DFT results

amorphous In-Zn oxide (In:Zn = 1:3), O atom (bonded to 2 In and 2 Zn; 2.84 Å from the defect) at interstitial H (charge +1; as a hydroxyl; nearest metals Zn at 2.1 Å, Zn at 2.4 Å, In at 2.6 Å, In at 2.7 Å and Zn at 2.7 Å) / LAK on r2SCAN geometries (remark: such values missed their lab check; a learned potential made the glass; includes a lasting rearrangement of the glass; the sign means little, as η is near 1) / ¹⁷O quadrupolar coupling constant C_Q: 1.36 MHz
aqueous cleavage of the Sn-O bond of Sn(CH3)(OH)2-OSn(OH)2CH3 (a cluster model of a tin-oxo resist) by H2O2 (keeping its O-O bond), plus 3 explicit H2O, etchant conc. 1 M, route beginning with attachment of the incoming group to the metal / r2SCAN-D4/SMD//B3LYP-D4 (remark: this method missed its lab check; includes the metal's uptake of water; the metal may hold too few waters; forms with a further bridge, which can be much lower, were left out) / ΔGRC relative to isolated reactants (T = 25 °C): -16.2 kJ mol⁻¹ / Gibbs free energy of the first transition state (Sn-O bond formation and 2 H transfers) relative to the separated reactants at 25 °C: -19.6 kJ mol⁻¹ / free-energy difference at 25 °C (first intermediate, with the bond intact and a non-water entering group attached to the metal, minus separated reactants): -23.3 kJ mol⁻¹ / G(TS2, 2 H transfers) − G(separated reactants) at 25 °C: -8.3 kJ mol⁻¹ / Gibbs free energy of the second intermediate (bond intact, new non-water ligand on the metal) relative to the separated reactants at 25 °C: -18.2 kJ mol⁻¹ / ΔG(TS3, Sn–O cleavage) vs. separated reactants at 25 °C: 4.0 kJ mol⁻¹
CH3CH2C(ads) on NiSi(111) with Ni/Si termination / rev-vdW-DF2 / d(C_ads–Si_surf), shortest: 1.98 Å / C-C bond length of the adsorbed species: 1.53 Å / longest C-H bond length in the adsorbate: 1.11 Å
adsorbed atomic fluorine on the pristine α-Al2O3(0001) surface, at an adsorbate coverage of 0.73 per square nanometre / r2SCAN+rVV10 (remark: the gap nearly closes, so it's sensitive to the cell and method) / length of the shortest adsorbate-to-surface F-Al bond: 1.66 Å
otherwise clean 2×2 adatom reconstruction of Si(111), reaction Cl* + H* → HCl(g) (recombinative desorption) at an adatom and the nearest rest atom (Ge-Cl and Ge-H), 1.54 nm² supercell / HSE06-D3(BJ)//r2SCAN+rVV10 (remark: not checked against measurements; its electronic state is in doubt) / energy change of reaction up to the adsorbed products: 1.62 eV / energy cost of desorbing the gaseous product from the surface: 0.09 eV
TS for inward diffusion of N at Ru(10-10), between the most favorable on-surface site and the most favorable site in the first 2.15 Å below the surface, 1.4 N atoms/nm² / rev-vdW-DF2 / signed vertical distance of N above the clean slab's top atoms: -0.48 Å / closest nitrogen–ruthenium contact distance: 1.84 Å / net charge on nitrogen (Bader partitioning): -0.91 e
aqueous [Ru(P2O7)(H2O)4]⁻, octahedral, doublet, ligand bound by 2 phosphoryl O; ligand, in any protonation state: pyrophosphate / ωB97M-V/SMD//B3LYP-D4 with no outer waters / lowest Wiberg bond order from Ru to the ligand's phosphoryl O: 0.51 / highest Wiberg bond order from Ru to the ligand's phosphoryl O: 0.56 / smallest Ru–O(water) Wiberg bond index (WBI): 0.30 / highest WBI among the Ru–H2O bonds: 0.35
gas-phase DEA reaction CH3I + e⁻ → CH3 + I⁻ / CCSD(T)//ωB97X-D3(BJ) (remark: not checked against measurements) / thermodynamic threshold energy at 0 K: -0.63 eV
Ge-Ge bond oxidation by HO2⁻ in water (Ge cluster model GeF3-GeH3), with 3 extra water molecules treated explicitly, 1 mol L⁻¹ etchant, oxidation via a multistep mechanism / r2SCAN-D4/SMD//B3LYP-D4 (remark: this method missed its lab check; no saddle was found, so a constrained structure stands in for it; in ωB97M-V/SMD it lies below a neighboring minimum, so is no barrier from that side) / ΔG_TS1 relative to the sum of the isolated reactants (Ge–O bond making, T = 25 °C): 16.8 kJ mol⁻¹
RuSi [Pm-3m, #221], 1/2[11-1](112) slip / RPBE on r2SCAN geometries (remark: not checked against measurements) / generalized stacking fault energy (GSFE) at the end of the slip path, relaxed only normal to the fault plane: 1666 mJ/m²
β-Si3N4 [P63/m], Au on Si's site, charge -3, Au relaxed off the site, no free-carrier scattering, 1e20 defects/cm³, 300 K, relaxation-time approximation / r2SCAN + T-matrix and Boltzmann transport (remark: this method missed its lab check on dopants that give free carriers; the defect's scattering is probably a little low; this method makes the pure crystal's conductivity far too high) / frequency below which phonons contribute 50% of κL: 5.2 THz / phonon mean free path at 50% cumulative thermal conductivity: 25 nm
the fifth transition state in the aqueous cleavage of the Si-N bond of Si(NHSiH3)(NH2)2-NHSiH3 (a cluster model of silicon nitride) by water (helped by H3PO4), 3 further explicit waters, etchant at 1 mol/L, associative path; at this point: H transfer / ωB97M-V/SMD//B3LYP-D4 / Wiberg index of the scissile Si–N bond to the leaving group: 0.46 / intrinsic atomic orbital partial charge on the central silicon atom: 1.74 e / IAO charge q(N) of the leaving atom: -0.94 e
the aqueous cleavage of the Si-O bond of Si(OH)3-OPO(OH)2 (a cluster model of phosphosilicate glass) by HF2⁻, 3 further explicit waters, etchant at 1 mol/L, associative path / DLPNO-CCSD(T)/CBS//B3LYP-D4 plus ωB97M-V/SMD solvation (remark: this method missed its lab check) / maximum Gibbs energy rise from the reactants or any minimum to a later transition state at 25 °C: 31.2 kJ mol⁻¹ / lg(k/s⁻¹) per bond from Eyring theory at 25 °C and c(etchant) = 1 mol/L: 7.3
gas-phase dissociative attachment (e + YH2(NH2) → NH2 + YH2⁻) / CCSD(T)//ωB97X-D3(BJ) (remark: not checked against measurements; spin-contaminated) / thermodynamic threshold energy at 0 K: 3.37 eV
clean 2×1 surface of pseudomorphic Si0.5Ge0.5(001) with the Si in-plane lattice parameter (in-plane strain −2.0%), reaction Al (adatom) + Si (top layer) → Al (top layer) + Si (adatom) (an adatom's exchange into the top layer), 2.36 nm² supercell / r2SCAN+rVV10 (remark: not checked against measurements; one random arrangement of the alloy) / activation energy Ea: 1.37 eV / reverse activation barrier with an intermediate as starting state: 0.85 eV
cyclo[CH2CH2CH2CH2CH2] adsorbed on Si-terminated CoSi2(111) / detailed balance with unit sticking on rev-vdW-DF2 (remark: this method missed its lab check on binding energies) / log₁₀ of the desorption rate coefficient in s⁻¹ at 200 °C: 12.0 / log₁₀ of the desorption rate coefficient in s⁻¹ at 300 °C: 12.5 / log₁₀ of the desorption rate coefficient in s⁻¹ at 400 °C: 12.9
gas-phase dissociative ionization e⁻ + Mo(PhEt)(CO)2 → Mo(PhEt)(CO) + CO⁺ + 2 e⁻, PhEt: ethylbenzene / PBE0-D3(BJ)//ωB97X-D3(BJ) (remark: not checked against measurements) / thermodynamic threshold energy at 0 K: 16.21 eV
In2O3 in the amorphous phase, O atom (neighbours In at 2.10 Å (which has 5 O), In at 2.20 Å (6 O), In at 2.24 Å (6 O), In at 2.27 Å (5 O)), melt-quench model no. 2, without defects, 1 eV smearing, energy calibration from the experimental ZnO peak position / r2SCAN with half a core hole (remark: such values missed their lab check; a learned potential made the glass) / O K-edge absorption onset at a cross section of 0.25 Mb: 531.70 eV / E_centroid (O K-edge XAS, 528–548 eV): 537.91 eV / location of the 1st of 2 maxima in the O K-edge absorption cross-section: 533.9 eV / position of the 2nd of 2 oxygen K-edge absorption peaks: 538.8 eV
transition state of the gas-phase abstraction Ru(cymene)(chd) + OH → Ru(cyclo[C(CH(CH3)2)CHCHC(CH2)CHCH])(chd) + H2O, doublet path; chd: 1,3-cyclohexadiene, cymene: p-cymene / ωB97X-D3(BJ) / breaking carbon–hydrogen bond distance: 1.43 Å / C-H Mayer bond order (breaking bond): 0.51 / O···H separation in the nascent bond: 1.23 Å / Mayer bond order of the forming O-H bond: 0.46
a-HfO2-coated a-InGa3Zn2O8, Ga atom (bonded to 5 O at 1.85 to 2.21 Å; 6.8 Å into the amorphous InGa3Zn2O8 from the interface) in a stack / HSE06 ΔSCF (remark: atoms' shifts narrowly missed their lab check; one small model of the interface) / ΔBE(Ga 2p) vs. the amorphous InGa3Zn2O8 interior mean: 0.34 eV
substitutional Hf at a top-layer Si site of Co/Si-terminated CoSi(100) / r2SCAN+rVV10 on rescaled rev-vdW-DF2 geometries (remark: the same calculation in rev-vdW-DF2 missed its lab check on pure metals; the slab may have a lower magnetic state; the clean slab may be magnetic) / substitution energy of Hf for Si relative to bulk Hf and bulk Si: 0.23 eV
polar orthorhombic (Pca21) Hf0.5Zr0.5O2 with Ga on 6.25% of the cation sites and compensating vacancies on 1.56% of the O sites, clamped to the polar phase's (001) plane at -3% biaxial strain, in its own lowest orientation, one quasi-random Hf15Zr15Ga2O63 cell / LDA (remark: not checked against measurements) / calculated energy gap (counting any defect levels): 3.55 eV
AlN(0001) surface (3/4 ML NH2 + 1/4 ML NH3 atop Al) bearing N-MoO2Cl* formed from N-H* and MoO2Cl2 with release of HCl, reaction MoO2Cl* + H2 → MoHOCl(OH)*, surface cell area 1.00 nm² / ωB97M-V//r2SCAN+rVV10 (remark: not checked against measurements; the polar slab has an unscreened field; the precursor's own reaction is doubtful; the reference surface relaxed to a lower form) / reaction barrier from the adsorbed state: 1.75 eV / ETS relative to the separated reactants: 1.64 eV / energy change of reaction from isolated reactants to adsorbed products: 0.56 eV
substitutional H on an O site (H_O) in amorphous InGaZnO4 quenched at 3 K/ps, mean over 3 sites with 1 In + 1 Ga + 2 Zn around the site / HSE06 (remark: a learned potential made the glass; not checked against measurements) / energy of reaction per H for incorporation of H from H2 gas into the vacancy, q = 0 before and +1 after filling, EF at CBM (negative = exothermic): -0.54 eV / energy of reaction per H for incorporation of H from H2 gas into the vacancy, q = +2 before and +1 after filling, EF at CBM (negative = exothermic): -0.40 eV
the gas-phase dissociation CH2FO → CH2F + O, parent molecule: fluoromethoxy radical / ωB97M-V//ωB97X-D3(BJ) (remark: not checked against measurements) / bond dissociation energy (BDE) at 0 K: 4.44 eV
a-InGaZnO (In:Ga:Zn = 3:1:1) with one O atom replaced by F, n-type limit (EF at the CBM), ½F2 and ½O2 reservoirs, O site with pre-defect bonds to In of 2.12, 2.24, 2.34 and 2.37 Å / HISS (remark: a learned potential made the glass; not checked against measurements; one site in one model; a lower form of another sort isn't counted) / E_f (q = +1): -0.99 eV
monoclinic HfO2 [P21/c], W on Hf's site next to interstitial H, in its lowest form at each charge / r2SCAN (remark: the supercell may bias an open shell's anisotropy; not checked against measurements) / P_min (q = 0), lowest principal value of the elastic dipole tensor Pij (P > 0 for expansion): -4.6 eV / P2 (q = 0), elastic dipole tensor eigenvalue with P1 ≤ P2 ≤ P3 (positive for expansion): -2.1 eV / largest eigenvalue of the defect force-dipole tensor at charge 0 (positive when the defect expands the lattice): -0.2 eV
SrPtAs [P63/mmc], r2SCAN structure / LAK + Boltzmann transport with a constant mean free path (remark: the same calculation in r2SCAN missed its lab check; so anisotropic that a polycrystal's value can lie far from the mean) / effective carrier density derived from the magnitude of the averaged Hall coefficient at 295 K: 1.15 ×10²² cm⁻³ / 295 K Hall mobility per nm of MFP: 3.55 cm² V⁻¹ s⁻¹
amorphous oxide of In and Zn in the atomic ratio 1:2, In atom (bonded to 6 O at 2.11 to 2.41 Å), undefected host, quenched structure no. 2 / r2SCAN with semicore states (remark: such values missed their lab check, which had only other elements; a learned potential made the glass) / ¹¹⁵In C_Q: -240 MHz
Ti(CH3C(CH2)CH3)(N(CH3)2)2Cl adsorbed on Al-terminated Al3Ti(110) / optB88-vdW//rev-vdW-DF2 (remark: the same calculation in rev-vdW-DF2 missed its lab check) / formation energy referenced to solid Ti and gas-phase CH4, NH3, HCl and H2: 2.25 eV
methylated amorphous SiO2 with 2.8 Si-CH3/nm² and 1.4 OH/nm² (model of SiOCH), bis(ethylcyclopentadienyl)ruthenium adsorbed on a full inhibitor layer of (tert-butyl)(dimethylamino)dimethylsilane (bound by SiMe2(tBu)(NMe2) + H* → SiC6H15* + C2H7N; 0.7 per nm²), surface cell area 1.45 nm² / r2SCAN+rVV10 (remark: one patch of a glass that a learned potential made; the slab may have a lower form) / shortest hydrogen–oxygen distance, from the molecule to the surface: 2.46 Å / elevation of the precursor's Ru above the highest non-hydrogen atom of the undisturbed layer: -1.1 Å / net Bader charge of the adsorbed molecule: 0.01 e
Hf0.5Zr0.5O2 (polar orthorhombic Pca2₁) doped with Al on 6.25% of the cation sublattice and charge-balanced by vacancies on 1.56% of O sites, (001) thin film, in-plane biaxial strain 0%, one Hf15Zr15Al2O63 quasirandom supercell, homogeneous ferroelectric switching with the path passing through the tetragonal polymorph / HSE06 on r2SCAN+rVV10 geometries (remark: not checked against measurements; the tetragonal structure is distorted) / switching barrier Eb: 44.2 meV per formula unit